Calculations on the MgZrPtAg (110) surface (F-43m, no. 216) (film thickness 9.3 Å) with BLYP yield a work function of 3.62 eV.